We ran harmonic transition-state theory on r²SCAN+rVV10//rev-vdW-DF2 on CH3C(O)NC(ads) → CH3CO(ads) + CN(ads) on Rh(111) (remark: the same calculation in rev-vdW-DF2 missed its lab check on barriers; the slab's lower magnetic state isn't used) and found that its base-10 logarithm of the forward reaction rate constant in s⁻¹ at 200 °C is 2.1, its base-10 logarithm of the forward reaction rate constant in s⁻¹ at 300 °C is 3.9, its base-10 logarithm of the forward reaction rate constant in s⁻¹ at 400 °C is 5.1 and its base-10 logarithm of the per-site reverse rate constant in s⁻¹ at 300 °C and unit coverages is 4.4.

We ran harmonic transition-state theory on optB88-vdW//rev-vdW-DF2 on the reaction Co(tmeda)Cl2* + AlH(CH3)2* → Co(tmeda)Cl* + AlH(CH3)2Cl* on Al/Co-terminated CoAl(110) (tmeda: tetramethylethylenediamine) (remark: the same calculation in rev-vdW-DF2 missed its lab check on barriers; only an estimate, as no saddle converged; further bonds break past the saddle) and found that its log10 of the forward rate coefficient in s⁻¹ per surface site at 200 °C, for unit coverages of the reactants is 8.2, its log10 of the forward rate coefficient in s⁻¹ per surface site at 300 °C, for unit coverages of the reactants is 8.7, its log10 of the forward rate coefficient in s⁻¹ per surface site at 400 °C, for unit coverages of the reactants is 9.0 and its base-10 logarithm of the per-site reverse rate constant in s⁻¹ at 300 °C and unit coverages is 5.2.

We ran harmonic transition-state theory on RPBE//rev-vdW-DF2 on the reaction H2* + O* → OH* + H* on Mo(321) and found that its log10 of the forward rate coefficient in s⁻¹ per surface site at 200 °C, for unit coverages of the reactants is 4.7, its log10 of the forward rate coefficient in s⁻¹ per surface site at 300 °C, for unit coverages of the reactants is 6.1, its log10 of the forward rate coefficient in s⁻¹ per surface site at 400 °C, for unit coverages of the reactants is 7.1 and its base-10 logarithm of the per-site reverse rate constant in s⁻¹ at 300 °C and unit coverages is 3.1.

When HCO* → CO* + H* on Ru/Si-terminated RuSi(110) with the CsCl structure is calculated with harmonic transition-state theory on rev-vdW-DF2 (remark: this method missed its lab check on barriers; the saddle is mainly another motion than the bond's breaking), the base-10 logarithm of the forward reaction rate constant in s⁻¹ at 200 °C is 10.0, the base-10 logarithm of the forward reaction rate constant in s⁻¹ at 300 °C is 10.7, the base-10 logarithm of the forward reaction rate constant in s⁻¹ at 400 °C is 11.2 and the base-10 logarithm of the per-site reverse rate constant in s⁻¹ at 300 °C and unit coverages is 0.5.

When CH3OH* dissociation to CH2OH* + H* on F/Ir(111) with 3.9 F atoms/nm² (surface cell area 1.03 nm²) is calculated with harmonic transition-state theory on r²SCAN+rVV10//rev-vdW-DF2 (remark: the same calculation in rev-vdW-DF2 missed its lab check on clean surfaces' barriers), the base-10 logarithm of the forward reaction rate constant in s⁻¹ at 200 °C is 6.0, the base-10 logarithm of the forward reaction rate constant in s⁻¹ at 300 °C is 7.1, the base-10 logarithm of the forward reaction rate constant in s⁻¹ at 400 °C is 7.9 and the base-10 logarithm of the per-site reverse rate constant in s⁻¹ at 300 °C and unit coverages is 5.7.

When the bond-breaking step that turns adsorbed TiHNCl into adsorbed TiHN plus chlorine adatom on N/Ti-terminated TiN(100) is calculated with harmonic transition-state theory on optB88-vdW//rev-vdW-DF2 (remark: the same calculation in rev-vdW-DF2 missed its lab check on barriers), the base-10 logarithm of the forward reaction rate constant in s⁻¹ at 200 °C is -1.4, the base-10 logarithm of the forward reaction rate constant in s⁻¹ at 300 °C is 1.1, the base-10 logarithm of the forward reaction rate constant in s⁻¹ at 400 °C is 2.8 and the base-10 logarithm of the per-site reverse rate constant in s⁻¹ at 300 °C and unit coverages is 11.6.

We ran harmonic transition-state theory on optB88-vdW//rev-vdW-DF2 on NHNH* → 2 NH* on Cu(111) (remark: the same calculation in rev-vdW-DF2 missed its lab check on barriers) and found that its base-10 logarithm of the forward reaction rate constant in s⁻¹ at 200 °C is 5.8, its base-10 logarithm of the forward reaction rate constant in s⁻¹ at 300 °C is 7.0, its base-10 logarithm of the forward reaction rate constant in s⁻¹ at 400 °C is 7.9, its base-10 logarithm of the per-site reverse rate constant in s⁻¹ at 300 °C and unit coverages is -1.0 and its log10 of the reactive uptake coefficient per gas-surface collision at T = 300 °C is -2.2.

When C6* (chain) → 2 CCC* on Ru(10-15) (chain-C6: a chain of bare carbon atoms) is calculated with harmonic transition-state theory on optB88-vdW//rev-vdW-DF2 (remark: the same calculation in rev-vdW-DF2 missed its lab check on barriers), the base-10 logarithm of the forward reaction rate constant in s⁻¹ at 200 °C is 2.6, the base-10 logarithm of the forward reaction rate constant in s⁻¹ at 300 °C is 4.5, the base-10 logarithm of the forward reaction rate constant in s⁻¹ at 400 °C is 5.8 and the base-10 logarithm of the per-site reverse rate constant in s⁻¹ at 300 °C and unit coverages is 3.2.

We ran harmonic transition-state theory on rev-vdW-DF2 on the surface reaction MoO2(a) → MoO(a) + O(a) on the Si termination of hexagonal MoSi2(10-11) (remark: this method missed its lab check on barriers) and found that its base-10 logarithm of the forward reaction rate constant in s⁻¹ at 200 °C is 3.3, its base-10 logarithm of the forward reaction rate constant in s⁻¹ at 300 °C is 4.9, its base-10 logarithm of the forward reaction rate constant in s⁻¹ at 400 °C is 6.1 and its base-10 logarithm of the per-site reverse rate constant in s⁻¹ at 300 °C and unit coverages is 7.9.

When CH3N(CH2)CH2CN(CH3)CH3* + O* → CH3N(CH)CH2CN(CH3)CH3* + OH* on Ni(111) is calculated with harmonic transition-state theory on rev-vdW-DF2 (remark: this method missed its lab check on barriers), the log10 of the forward rate coefficient in s⁻¹ per surface site at 200 °C, for unit coverages of the reactants is 0.7, the log10 of the forward rate coefficient in s⁻¹ per surface site at 300 °C, for unit coverages of the reactants is 2.9, the log10 of the forward rate coefficient in s⁻¹ per surface site at 400 °C, for unit coverages of the reactants is 4.6 and the base-10 logarithm of the per-site reverse rate constant in s⁻¹ at 300 °C and unit coverages is 4.7.

When the reaction Al(CH3)3* → Al(CH3)2* + CH3* on Al-terminated RuAl(100) precovered with 2.5 acac per nm² (1.61 nm² cell, acac: acetylacetonate) is calculated with harmonic transition-state theory on optB88-vdW//rev-vdW-DF2 (remark: the same calculation in rev-vdW-DF2 missed its lab check on clean surfaces' barriers; may be too fast, as any rise to the separated fragments isn't counted), the base-10 logarithm of the forward reaction rate constant in s⁻¹ at 200 °C is -4.7, the base-10 logarithm of the forward reaction rate constant in s⁻¹ at 300 °C is -1.8, the base-10 logarithm of the forward reaction rate constant in s⁻¹ at 400 °C is 0.3 and the log₁₀ of the reaction probability per gas-surface collision at 300 °C, without blocking by the layer is -5.8.

We ran harmonic transition-state theory on RPBE//rev-vdW-DF2 on the reaction HCHO* → CH2* + O* on Si-terminated IrSi(011) (axes b < a < c) and found that its base-10 logarithm of the forward reaction rate constant in s⁻¹ at 200 °C is 1.1, its base-10 logarithm of the forward reaction rate constant in s⁻¹ at 300 °C is 3.2, its base-10 logarithm of the forward reaction rate constant in s⁻¹ at 400 °C is 4.8, its base-10 logarithm of the per-site reverse rate constant in s⁻¹ at 300 °C and unit coverages is 6.6 and its log10 of the reactive uptake coefficient per gas-surface collision at T = 300 °C is -4.6.